DFT results

[MACE-MPA-0+D3(BJ) (machine-learned potential)] Al4In2PSb5 (No. 39): bulk elastic modulus = 58 GPa
[HSEsol] Ca5Zn2Sb (No. 69), neutral missing Sb atom, 32-atom cell: DOS within ~0.4 eV of EF = 0.700 states/eV per atom
[r2SCAN] Ti3N (No. 182): lattice parameter along the a axis = 5.136 Å, c = 4.825 Å
[r2SCAN] BaSrSbI (11-20) (No. 160), 7.3 Å film: electron affinity χ = 2.41 eV
[r2SCAN] Cs2CuAuCl2Br4 (I4/mmm), neutral Br vacancy, 30-atom cell: net spin magnetic moment per cell = 1 Bohr magnetons, largest local spin magnetic moment μ_spin = 0.428 Bohr magnetons
[HSE06] Ta2AlC MAX phase (11-20), 7.7 Å film: DOS within ~0.2 eV of EF = 0.477 states/eV per atom
[HSE06] Pb5CdS6 (010) (No. 12), 12.3 Å film: electron affinity χ = 3.04 eV
[HSE06] LaCuIn2, (001) film, about 11 Å thick (on the ordered crystal's own axes), with Ga for the outermost In: electron work function = 3.95 eV
[r2SCAN] CrCo (001) (No. 51), 4.3 Å film: surface energy σ = 3.13 J m-2
[r²SCAN+D3(BJ)] V3Te2 (No. 139), sheet, 2 layers: mean nearest-neighbor separation = 2.660 Å, separation of the outermost nuclei along the surface normal = 14.45 Å, mean layer spacing = 8.861 Å
[r2SCAN] VCr5 (No. 65) (remark: doubtful: the reference from which the result counts may be unsound): ΔHf = 0.17 eV/atom
[PBEsol] half-Heusler MgPtSn: DOS within ~0.4 eV of EF = 0.424 states/eV per atom
[PET-MAD-S 1.6 (machine-learned potential)] RuCu2Al6 (P-3m1): C44 = 46.68 GPa, Hill-averaged Poisson ratio = 0.299, longitudinal sound speed in the polycrystalline material = 6.188 km s⁻¹, transverse elastic wave velocity in the polycrystal = 3.313 km s⁻¹, elastic Debye temperature θD = 435.1 K
[MVS] Rb2InBiBr6 (No. 146), Ba on the Rb site (site 1 of 2), 1 in 6: largest local spin magnetic moment μ_spin = 0.480 Bohr magnetons
[MACE-MPA-0 (machine-learned potential)] Ir5Rh4 (Immm), (001) surface, 17.1 Å film: surface energy σ = 2.81 J m-2
[optB88-vdW] cubic inverse perovskite Ca3GeO, Sb on the Ge site, 1 in 8 (remark: doubtful: it includes the strain energy of another functional's geometry): energy of substitution = -0.67 eV